{"formula": "α-quartz SiO2(0001) slab with geminal silanols at 9.7 per nm²", "case": "band of the O-H stretch of hydrogen-bonded OH bonded to Si (the higher in wavenumber of 2 such; 2 modes per cell) at the reacting site before the step O-H* + HfCl4 → O-HfCl3* + HCl, simulation cell of 1.4 nm²", "xc": "r2SCAN+rVV10", "average length of the stretching bonds [Å]": 0.975, "Cartesian IFC between the bonded atoms in the bond direction [eV/Å²]": 44.0, "length of the H···O hydrogen bond [Å]": 2.03}
{"formula": "F at the asymmetric 60° grain boundary (-9 3 4)/(-5 -1 20) in C11b MoSi2", "case": "lowest arrangement found, 3.32 solute atoms per nm²", "xc": "r2SCAN meta-GGA", "remark": "not checked against measurements; the solute changed the boundary's structure; counted from an added atom in the bulk, though it's lower there on a host's site; may not be converged with the cell's size; a lower structure may exist", "segregation energy from an interstitial site in bulk MoSi2 (negative if bound) (mean per solute atom) [eV]": -4.55}
{"formula": "dimer-reconstructed Si0.5Ge0.5(100) bearing OH on Si and H on Ge in all dimers, in an alternating left-right pattern along the row", "case": "F atom (bonded to Ge of the surface; accepting an H bond from O) of reacted XeF2 (split into Xe (with no bond to the surface), F (on Ge) and F (on Si)), adsorption density 0.82 nm⁻²", "xc": "HSE06 ΔSCF on r2SCAN+rVV10 geometries", "remark": "not checked against measurements; one random arrangement of the alloy; other products may be lower", "F 1s core-level shift (CLS) from the line of F bound to Xe in gas-phase XeF2 [eV]": -2.35}
{"formula": "gaseous TiCl3(dmp)", "case": "name: trichloro(3-dimethylaminopropyl)titanium", "xc": "G0W0@ωB97X-D3(BJ)//ωB97X-D3(BJ)", "remark": "not checked against measurements", "ionisation energy of occupied level 1, counted from the highest, degenerate levels grouped [eV]": 9.7, "ionisation energy of occupied level 2, counted from the highest, degenerate levels grouped [eV]": 10.5, "ionisation energy of occupied level 3, counted from the highest, degenerate levels grouped [eV]": 10.6, "ionisation energy of occupied level 4, counted from the highest, degenerate levels grouped [eV]": 11.0, "ionisation energy of occupied level 5, counted from the highest, degenerate levels grouped [eV]": 11.3, "ionisation energy of occupied level 6, counted from the highest, degenerate levels grouped [eV]": 11.7}
{"formula": "otherwise clean AlAs(110) surface", "case": "reaction Ga(C2H5)2* → GaC2H5* + H* + C2H4(g) (β-hydride elimination; the group's β H atom goes to a surface Al atom that is three or more bonds from its site) at two bonded surface atoms (Al-H and As-Ga(C2H5)2), surface supercell of 1.36 nm²", "xc": "r2SCAN+rVV10", "remark": "not checked against measurements", "ΔE to the non-interacting products (reaction energy) [eV]": 1.36, "reaction energy to the adsorbed products, before desorption [eV]": 0.72, "E_des (product) [eV]": 0.64}
{"formula": "NbAs", "sg": "I4_1md, no. 109", "case": "free-standing 2.95 nm thick (001) film, 20-atomic-layer slab, asymmetric termination, ordered H adsorption on the Nb-terminated top side at a coverage of 8.3 × 10¹⁴ atoms/cm²", "xc": "RPBE on rescaled r2SCAN geometries", "remark": "functionals differ widely on its moments", "Fermi-level DOS normalized per conductor atom [states/(eV atom)]": 0.297}
{"formula": "reaction Al(CH3CH(CH2)CH3)3(g) + 1/3 [CuI]3(g) → Cu(s) + Al(CH3CH(CH2)CH3)2I(g) + CH3C(CH2)CH3(g) + 1/2 H2(g)", "xc": "CCSD(T) with measured sublimation enthalpies", "ΔrH(298 K) [eV]": -0.02}
{"formula": "hydroxylated α-Al2O3(0001) slab bearing 15.3 bridging OH per square nanometer of surface", "case": "those unreacted O-H bonds that were held in place (15 per cell) around the step O-SiMe3* + Al2Me6 → O-Al2Me5* + SiMe4 (earlier: SiMe3(NMe2) binds at O-H and loses NMe2 as HNMe2), simulation cell of 1.4 nm²", "xc": "finite-field PBEsol", "remark": "not checked against measurements; each bond is taken as a local mode", "total IR intensity of their stretching modes before the reaction step (electric field normal to the surface) [km/mol]": 61}
{"formula": "bare Ni(111)", "case": "ordered monolayer of the phosphonic acid C12H11O3P (R-PO(OH)2 → RPO3H* + ½ H2, R = biphenyl-4-yl)", "xc": "optB88-vdW on rev-vdW-DF2 geometries", "remark": "this kind of calculation missed its lab check", "grafting density giving the lowest per-molecule energy (of 3.21, 3.85 and 4.81) [molecules/nm²]": 3.85}
{"formula": "baddeleyite-type HfO2", "case": "Nb_{Hf}, charge 0, spin 1/2, about C1 symmetry, nucleus: Nb with 7 O at 2.00 to 2.26 Å, part of the defect and with the most spin", "xc": "r2SCAN on HSE06 geometries", "remark": "transition-metal guests' couplings missed their lab check; the orbital term is left out, and may be large; in a test radical the isotropic part was over 25% off the all-electron value", "anisotropic hyperfine constant b of ⁹³Nb (A∥ = a + 2b) [MHz]": 101}
{"formula": "sixfold-coordinated site on the α-AlF3 (01-12) surface", "case": "reaction Al* + 3 F* + 2 HCl(g) → Al vacancy + AlFCl2(g) + 2 HF(g) at a top Al atom (originally bonded to 6 F), cell area 1.92 nm²", "xc": "ωB97M-V//r2SCAN+rVV10", "remark": "r2SCAN+rVV10 missed its lab check on which materials etch", "overall reaction energy, normalised to the number of atoms removed [eV]": 5.95}
{"formula": "cubic diamond (C)", "case": "Hg_{C}, charge +1, spin 3/2, about Td symmetry, nucleus: Hg with 4 C at 1.94 Å, part of the defect, 1.94 Å from the atom with the most spin", "xc": "r2SCAN on HSE06 geometries", "Voronoi spin population of the atom [electrons]": 0.364}
{"formula": "SrF2", "sg": "Fm-3m, no. 225", "case": "fluorite, sheared on the (001) plane in the [100] direction, all other stresses relaxed to zero", "xc": "r2SCAN meta-GGA", "remark": "past the first instability in r2SCAN", "ΔV/V0 at shear strain γ = 28% [%]": 2.1, "ΔV/V0 at shear strain γ = 31.5% [%]": 2.7, "ΔV/V0 at shear strain γ = 35% [%]": 3.3, "ΔV/V0 at shear strain γ = 38.5% [%]": 4.0, "ΔV/V0 at shear strain γ = 42% [%]": 4.7, "ΔV/V0 at shear strain γ = 45.5% [%]": 5.4}
{"formula": "W2C", "sg": "P-31m", "case": "Zn migration by the vacancy mechanism, on W's site, paired with a vacancy of W", "xc": "RPBE on r2SCAN geometries", "remark": "the same calculation in r2SCAN missed its lab check", "Ea for diffusion at constant cv [eV]": 2.71}
{"formula": "HBr adsorption on AlN(10-10) bearing Al–NH2 and N–H terminations, one per top atom", "case": "coverage 1.08 per nm², reacted: split into Br (unbound) and H (on N), 1 Br-H bond opened", "xc": "r2SCAN+rVV10", "remark": "not checked against measurements; other products may be lower", "ΔE_ads, reactive, from the gas phase (exothermic < 0) [eV]": -1.68}
{"formula": "first transition state in the aqueous oxidation of the Ge-Si bond of Ge(OH)2-Si on an edge of a ten-atom cage cut from silicon and capped with H, as on a (100) face, with Si elsewhere (a cluster model of SiGe) by H2O2", "case": "3 further explicit waters, etchant at 1 mol/L, multistep oxidation; at this point: Si-O forms and 2 H transfers", "xc": "B3LYP-D4/C-PCM", "Ge–Si_LG distance (LG: leaving group) [Å]": 2.411, "magnitude of the imaginary wavenumber [cm⁻¹]": 346}
{"formula": "ZrO2 in the polar orthorhombic phase (space group Pca2_1, No. 29) with uncompensated V_O on 3.12% of O sites", "case": "(111) film at 0% biaxial strain, Zr32O62 cell, lowest unconstrained path found for polarization reversal in 32 formula units", "xc": "DFT-LDA", "remark": "not checked against measurements; a path that begins at a vacancy wasn't tried", "ΔEsw (switching barrier) [meV per formula unit]": 41.6}
{"formula": "ordered Hf0.5Zr0.5O2", "sg": "Pc, no. 7", "case": "Mg_{Hf}–H_{i} pair, net magnetization 1 μB (q = 0), 0 μB (q = -1), metastable geometry for q = -1", "xc": "DD-r2SCAN", "remark": "one charge is never the lowest (negative U); from an extrapolated curve; such values missed their lab check", "E(q = 0, Req of q = -1) − E(q = 0, Req of q = 0) [eV]": 1.36, "Huang–Rhys factor in charge state 0, starting from the geometry of charge state -1": 36}
{"formula": "gas-phase reaction Hf(CH3)2Cp2 + SiH(NH2)3 → HfH(CH3)2Cp + Si(NH2)3(cyclo[CHCHCHCHCH])", "case": "second reactant: a molecular model of a hydride on nitride; surface modeled: silicon nitride", "xc": "transition-state theory with Eckart tunneling on PBE0-D3(BJ)//ωB97X-D3(BJ)", "remark": "not checked against measurements; another of the model's groups binds in the highest saddle, which may lie too low", "base-10 logarithm of the limiting high-pressure rate constant k∞ in cm³ molecule⁻¹ s⁻¹ at 100 °C": -35.7, "base-10 logarithm of the limiting high-pressure rate constant k∞ in cm³ molecule⁻¹ s⁻¹ at 200 °C": -31.7, "base-10 logarithm of the limiting high-pressure rate constant k∞ in cm³ molecule⁻¹ s⁻¹ at 300 °C": -29.1, "base-10 logarithm of the limiting high-pressure rate constant k∞ in cm³ molecule⁻¹ s⁻¹ at 400 °C": -27.2}
{"formula": "amorphous indium-zinc oxide (1:2 In:Zn)", "case": "O atom (bonded to 1 In and 3 Zn; 2.77 Å from the defect) at an O vacancy holding two H (charge 0; as two H on metals; the missing O was bonded to 2 In and 2 Zn; nearest metals In at 2.1 Å, Zn at 2.2 Å, Zn at 2.4 Å, In at 2.8 Å and Zn at 3.0 Å)", "xc": "LAK on r2SCAN geometries", "remark": "such values missed their lab check; a learned potential made the glass; includes a lasting rearrangement of the glass", "¹⁷O quadrupolar coupling constant C_Q [MHz]": -1.19}
{"formula": "clean Ru(0001)", "case": "band of the Si-C stretch of CH3 bonded to Si (one mode per cell) at the reacting site before the step Cl* + SiMe3* → SiMe3Cl (earlier: SiMe3Cl dissociates at its bond to Cl), simulation cell of 1.0 nm²", "xc": "r2SCAN+rVV10", "average length of the stretching bonds [Å]": 1.889, "Cartesian IFC between the bonded atoms in the bond direction [eV/Å²]": 12.3, "band composition (share of the assigned motion) [%]": 75}
{"formula": "Mg3CdTe4", "sg": "P-43m", "case": "W on Cd's site, an ordered alloy", "xc": "r2SCAN+rVV10", "dNN(W–Te) at q = +1 [Å]": 2.71, "off-centre displacement of the W atom at charge +1 [Å]": 0.10, "dNN(W–Te) at q = -1 [Å]": 2.79, "off-centre displacement of the W atom at charge -1 [Å]": 0.03}
{"formula": "sulfur adatom on niobium (110)", "xc": "RPBE", "remark": "not checked against measurements", "Ead, free-atom reference (negative for exothermic adsorption) [eV]": -6.040}
{"formula": "V2AlC", "sg": "P63/mmc", "case": "interstitial Ag", "xc": "RPBE on r2SCAN geometries", "remark": "not checked against measurements", "solution energy of Ag relative to bulk Ag [eV]": 3.76}